Calculations on ScSbCo₂O₆ in R3, No. 146 with HISS (remark: not the ground state) yield a mean electron mass of 0.64 m_e.
Calculations on Pb₂Sn₂Se₂TeS in Cm, No. 8 (+0.8% [010] uniaxial strain) with LMBJ yield a calculated smallest direct gap of 0.661 eV.
With LDA, we obtain for AuGaTe₂ in I4̄2d, No. 122 (remark: doubtful: it includes the strain energy of another functional's geometry) an energy of formation of -0.13 eV/atom.
Calculations on MoNi in Pmma, No. 51 (cell parameters taken from MoPt) with PBEsol yield a lowest optical phonon at the zone centre (negative if imaginary) of 39.09 cm⁻¹.
With PBEsol, we obtain for Sn2GeSi7 in Imm2 a lowest optical phonon at the zone centre (negative if imaginary) of 52.58 cm⁻¹, a mean lattice thermal conductivity at 300 K of 27.27 W/(m K) and a mean lattice thermal conductivity at 300 K with a single isotope of each element of 29.46 W/(m K).
Calculations on BaGeAs₂O₈ in C2/m, No. 12 (-1% isotropic strain within the (001) plane) with r2SCAN (remark: doubtful: two programs disagree under PBEsol) yield a mean distance to the nearest neighbour of 1.784 Å.
With vdW-DF3-opt2, we obtain for ZrPt₂S₃Se₃ in P3m1, No. 156 an energy of formation of -0.75 eV/atom.
With r²SCAN+D3(BJ)-ATM, we obtain for Rb2HfCl4Br2 in I4/m a static permittivity of 6.3.
Calculations on CuAgCoBr4 in I-4 with PBEsol+U yield a net moment of 0.43 μB/atom.
With PBEsol, we obtain for In₄Al₂NP₅ in Pm, No. 6 a lowest optical phonon at the zone centre (negative if imaginary) of 49.72 cm⁻¹.
Calculations on LiTi₂IO₆ in R3, No. 146 with HSE06 (remark: without LO-TO splitting) yield a top optical phonon of 778 cm-1.
Calculations on TaCrC in P3m1 with PBEsol yield a lowest optical phonon at the zone centre (negative if imaginary) of 202.4 cm⁻¹.
Calculations on Hf₂ZrN₄ in C2/m, No. 12 with PBEsol (remark: doubtful: two programs disagree under PBEsol) yield a hole mass (harmonic mean over directions) of 0.988 m_e.
With r2SCAN, we obtain for Mg2NiCu in Fm-3m an energy of formation of -0.08 eV/atom.
With AFQMC, we obtain for KNa₂P in Immm, No. 71 a cohesive energy of 2.034 eV/atom.
With HSE06, we obtain for Ca₂MgO₃ in P3̄m1, No. 164 an energy of formation of -2.85 eV/atom.
With PBEsol, we obtain for Sc2S3 in P21/m a highest zone-centre vibration of the computed cell of 379.2 cm⁻¹.
With OFR2, we obtain for ScMnCo₄ in F4̄3m, No. 216 a volume of 12.5 Å³/atom.
With PBEsol, we obtain for Au2AgZn in Cmmm a volume of 16.2 Å³/atom.
Calculations on BeCdZn₂Se₄ in R3m, No. 160 with revM06 yield a calculated smallest direct gap of 3.695 eV.
Calculations on SrB₂HfO₆ in R3̄c, No. 167 with PBEsol yield a hole mass (harmonic mean over directions) of 2.188 m_e, a shear modulus (Hill average) of 41.34 GPa, a Young's modulus (Hill average) of 110.2 GPa, an elastic constant C11 of 229.8 GPa and an elastic constant C12 of 79.66 GPa.
Calculations on InGa3N4 in Pm with HSE06 yield a volume of 12.3 Å³/atom.
With optB88-vdW, we obtain for LaHI₂ in P6₃/mmc, No. 194 an energy of formation of -1.72 eV/atom.
Calculations on Hf3ZrO8 in C2/m with PBEsol (remark: without LO-TO splitting) yield a top optical phonon of 782 cm-1.
With Stillinger-Weber (force field), we obtain for CdZn₄S₃Te₂ in R3m, No. 160 (-1.5% isotropic strain within the (112̄0) plane) a lowest optical phonon at the zone centre (negative if imaginary) of 42.85 cm⁻¹.
Calculations on Ba₄Mg₂PdAuSn₄ in Imm2, No. 44 with PBEsol yield a density of states within about 0.4 eV of the Fermi level of 0.816 states/eV per atom, a shear modulus (Hill average) of 13.11 GPa, a Young's modulus (Hill average) of 34.85 GPa, a Poisson's ratio (Hill average) of 0.330, a longitudinal speed of sound in a polycrystal of 2.929 km/s and a transverse speed of sound in a polycrystal of 1.476 km/s.
With PET-MAD-S 1.6 (machine-learned potential), we obtain for CsScBiH in P3m1, No. 156 a volume of 34.4 Å³/atom.
With GAM, we obtain for CuAgCdSnS₄ in I4̄, No. 82 (remark: without LO-TO splitting) a top optical phonon of 309 cm-1.
With r2SCAN, we obtain for AuSn₂Sb in R3̄m, No. 166 (+2% isotropic strain within the (0001) plane) a lattice constant a of 4.281 Å, a lattice constant c of 19.72 Å, a density of 8.853 g/cm³, a mean distance to the nearest neighbour of 2.920 Å, a shortest distance from Au to its first shell of neighbours of 2.868 Å and a longest distance from Au to its first shell of neighbours of 2.868 Å.
Calculations on In₄Ga₂As₃Sb₃ in P3m1, No. 156 (+0.5% [11̄00] uniaxial strain) with PET-OMat-S (machine-learned potential) yield an energy relative to the unstrained cell of 0.137 meV/atom and a uniaxial stress, positive in tension of 0.270 GPa.
Calculations on NiAu₂Zn₃ in P4/mmm, No. 123 with LDA (remark: doubtful: it includes the strain energy of another functional's geometry) yield an energy of formation of -0.23 eV/atom.
Calculations on TiCo₄Cu₃ in I4/mmm, No. 139 with PET-OMat-S (machine-learned potential) yield an elastic constant C44 of 102.0 GPa, a Poisson's ratio (Hill average) of 0.319, a longitudinal speed of sound in a polycrystal of 5.480 km/s, a transverse speed of sound in a polycrystal of 2.823 km/s and an elastic Debye temperature of 414.7 K.